{"compound": "orthorhombic zirconium niobium phosphide ZrNb2P", "space_group": "Cmcm, #63", "method": "r2SCAN", "reflectivity (450 nm) [%]": 51, "reflectivity (550 nm) [%]": 52, "reflectivity (633 nm) [%]": 54, "reflectivity (650 nm) [%]": 55}